Simulation summary

PBE predicts that orthorhombic CoWP (Pnma) (+1.5% biaxial strain in the (001) plane) has an average volume per atom of 12.4 Å³ per atom.
PBEsol gives tetragonal Pb2ZrSnO6 (P4/mmm) an effective mass of electrons of 0.28 mₑ.
SevenNet-0 (machine-learned potential) gives Mg4SnSiO8 (P2/m) (at 3 GPa) an average volume per atom of 10.0 Å³ per atom.
SevenNet-l3i5 (machine-learned potential) gives Nb8C5 (R-3m) a VRH shear modulus G of 85.56 GPa, a Hill Young's modulus E_H of 222.8 GPa, a C11 of 303.7 GPa, a C12 of 112.0 GPa, a C13 of 135.1 GPa and a C33 of 319.4 GPa.
PBE+D3(BJ) predicts that rhombohedral BiSc3Se2Te4 (R3m) (remark: doubtful: the gap is so narrow that the bands may be crossed or inverted) has a calculated E_g of 0.14 eV.
PET-OMAD-S (machine-learned potential) predicts that orthorhombic CsInSeTe (Fmmm) has a B_0 of 18 GPa.
PBE+D3(BJ) predicts that TiSTe (R3m) (at 2 GPa) has a D(E) averaged from about 0.2 eV below to about 0.2 eV above E_F of 0.580 states/eV per atom and a mean Fermi speed of 1.704 10⁵ m/s.
r²SCAN gives antiperovskite Mn3GaC (Pm-3m) (spins ferromagnetic) (remark: doubtful: it includes the strain energy of another functional's geometry) a heat of formation of -0.04 eV/atom.